Calculated properties

Task: estimate the MACE-MPA-0 (machine-learned potential) result for the antifluorite Rb<sub>2</sub>Se(110) surface (space group Fm-3m) (11.5 Å film).
Answer: surface energy σ 0.20 J/m²

Q: What does DFT-PBEsol give for the (100) surface of RuAl2 (space group I4/mmm) (6.3 Å film) (remark: doubtful: it includes the strain energy of another functional's geometry)?
A: The surface energy σ is 2.64 J/m².

Task: estimate the RPBE result for the GeN<sub>2</sub>OSi(010) surface (space group Cm) (7.5 Å film) (remark: doubtful: it includes the strain energy of another functional's geometry).
Answer: surface energy σ 1.70 J/m²

Q: What does DFT-PBEsol give for the (11-20) surface of HfZrN2 (space group P-6m2) (4.7 Å film)?
A: The surface energy σ is 2.82 J/m².

Q: What does PET-OMAD-S (machine-learned potential) give for the (010) surface of SnSi5C2 (space group Cm) (5.4 Å film)?
A: The surface energy σ is 1.32 J/m².

Q: What does r2SCAN+rVV10 give for the (001) surface of rock-salt ZrN (space group Fm-3m) (13.7 Å film) (remark: doubtful: it includes the strain energy of another functional's geometry)?
A: The surface energy σ is 1.84 J/m².

Q: What does MACE-MPA-0 (machine-learned potential) give for the Ge<sub>2</sub>Si<sub>2</sub>TaW(010) surface (space group Amm2) (9.3 Å film)?
A: The surface energy σ is 1.46 J/m².

Task: estimate the DFT (r2SCAN) result for the L21 Ru<sub>2</sub>SnTi(110) surface (6.6 Å film).
Answer: surface energy σ 2.23 J/m²